DFT results

Sc3N2 (R-3m) by rev-vdW-DF2 => computed E_gap 0.0 eV